{"formula": "orthorhombic AcRh₂Si (actinium rhodium silicide)", "sg": "Cmcm, orthorhombic", "xc": "DFT-r2SCAN", "mean Bader basin volume V_Bader of Ac [Å3]": 23.1, "mean Bader basin volume V_Bader of Rh [Å3]": 21.4, "mean Bader basin volume V_Bader of Si [Å3]": 13.2}
{"formula": "triclinic ZnGa₂Te₂Se₂", "sg": "P1, triclinic", "xc": "r²SCAN+rVV10", "mean Bader basin volume V_Bader of Zn [Å3]": 15.8, "mean Bader basin volume V_Bader of Ga [Å3]": 16.2, "mean Bader basin volume V_Bader of Te [Å3]": 38.0, "mean Bader basin volume V_Bader of Se [Å3]": 32.0}
{"formula": "tetragonal La₂RuCu₃Ge₄ (lanthanum ruthenium copper germanide)", "sg": "P-4m2, tetragonal", "xc": "DFT-r2SCAN", "mean Bader basin volume V_Bader of La [Å3]": 21.3, "mean Bader basin volume V_Bader of Ru [Å3]": 19.8, "mean Bader basin volume V_Bader of Cu [Å3]": 14.7, "mean Bader basin volume V_Bader of Ge [Å3]": 18.9}
{"formula": "hexagonal Na₂Ba₆Mn₂Ru₂O₁₇", "sg": "P6₃/mmc, hexagonal", "xc": "r²SCAN+U", "mean Bader basin volume V_Bader of Na [Å3]": 7.3, "mean Bader basin volume V_Bader of Ba [Å3]": 23.4, "mean Bader basin volume V_Bader of Mn [Å3]": 7.6, "mean Bader basin volume V_Bader of Ru [Å3]": 9.6, "mean Bader basin volume V_Bader of O [Å3]": 14.5}
{"formula": "tetragonal VMnAs (vanadium manganese arsenide)", "sg": "P4/nmm, tetragonal", "xc": "DFT-r2SCAN", "mean Bader basin volume V_Bader of V [Å3]": 11.1, "mean Bader basin volume V_Bader of Mn [Å3]": 12.5, "mean Bader basin volume V_Bader of As [Å3]": 21.1}
{"formula": "hexagonal Ca₃NiAl₃Si₂ (calcium nickel aluminum silicide)", "sg": "P-62m, hexagonal", "xc": "DFT-r2SCAN", "mean Bader basin volume V_Bader of Ca [Å3]": 13.3, "mean Bader basin volume V_Bader of Ni [Å3]": 24.6, "mean Bader basin volume V_Bader of Al [Å3]": 15.4, "mean Bader basin volume V_Bader of Si [Å3]": 32.5}
{"formula": "hexagonal ZrAgSi (zirconium silver silicide)", "sg": "P-6m2, hexagonal", "xc": "DFT-r2SCAN", "mean Bader basin volume V_Bader of Zr [Å3]": 14.8, "mean Bader basin volume V_Bader of Ag [Å3]": 19.2, "mean Bader basin volume V_Bader of Si [Å3]": 18.5}
{"formula": "tetragonal intermetallic MoMnIr₂", "sg": "P4/mmm, tetragonal", "xc": "DFT-r2SCAN", "mean Bader basin volume V_Bader of Mo [Å3]": 12.6, "mean Bader basin volume V_Bader of Mn [Å3]": 9.8, "mean Bader basin volume V_Bader of Ir [Å3]": 17.0}
{"formula": "triclinic Ra₂CuMn(P₂O₇)₂", "sg": "P1, triclinic", "xc": "r²SCAN+U", "mean Bader basin volume V_Bader of Ra [Å3]": 27.2, "mean Bader basin volume V_Bader of Cu [Å3]": 10.6, "mean Bader basin volume V_Bader of Mn [Å3]": 11.3, "mean Bader basin volume V_Bader of P [Å3]": 2.8, "mean Bader basin volume V_Bader of O [Å3]": 15.4}
{"formula": "monoclinic CsAg₂BiS₃ (cesium silver bismuth sulfide)", "sg": "P2₁/c, monoclinic", "xc": "r²SCAN+rVV10", "mean Bader basin volume V_Bader of Cs [Å3]": 35.2, "mean Bader basin volume V_Bader of Ag [Å3]": 22.4, "mean Bader basin volume V_Bader of Bi [Å3]": 21.5, "mean Bader basin volume V_Bader of S [Å3]": 27.3}
{"formula": "SrSc2O4", "sg": "Pnma", "xc": "DFT-r2SCAN", "mean Bader basin volume V_Bader of Sr [Å3]": 15.2, "mean Bader basin volume V_Bader of Sc [Å3]": 8.5, "mean Bader basin volume V_Bader of O [Å3]": 13.8}
{"formula": "orthorhombic intermetallic TiTaCo", "sg": "Fmmm, orthorhombic", "xc": "DFT-r2SCAN", "mean Bader basin volume V_Bader of Ti [Å3]": 11.1, "mean Bader basin volume V_Bader of Ta [Å3]": 18.0, "mean Bader basin volume V_Bader of Co [Å3]": 15.7}